Simulation summary

r²SCAN run on Mg5Sn2 (space group Ibam) finished: ħω_p = 5.14 eV, Fermi-surface rms average of v_F = 8.03 ×10⁵ m/s, ρ_0λ product = 16.1 ×10⁻¹⁶ Ω m², ħω_p,min = 4.73 eV, ω_p,max = 5.65 eV, ρλ product along the best axis = 14.0 ×10⁻¹⁶ Ω m²
r²SCAN run on Mg7 Ni5 Y1 (space group Imm2, orthorhombic) finished: average volume per atom = 16.5 A^3/atom
r2SCAN+rVV10 shifted to the HSE06 gap run on C15H17N5S2 (space group P-1, triclinic) finished: direct absorption onset at α = 1 μm⁻¹ = 2.98 eV, calculated energy difference ΔE (absorption onset minus band gap) = 0.05 eV, direct absorption onset at α = 10 μm⁻¹ = 3.65 eV, α_direct at λ = 589 nm = 0.00 per μm, photovoltaic efficiency limit of a 0.5 μm film from direct optical transitions = 4.0 %
r²SCAN run on Mo1 Nb3 Ru2 (space group Cmmm, orthorhombic) finished: electronic density of states at the Fermi level N(E_F) = 0.61 per eV per atom